{"formula": "ZrSiO4", "sg": "I41/amd, #141", "case": "substitutional N impurity at the O site (N(O)), +2 charge state, S = 1/2, symmetry close to C1", "xc": "PBEsol on HSE06 geometries", "remark": "a lower, rearranged state exists", "total net spin on nitrogen atoms [electrons]": 0.70, "total net spin on oxygen atoms [electrons]": 0.29, "total net spin on silicon atoms [electrons]": 0.01, "total net spin on zirconium atoms [electrons]": 0.00}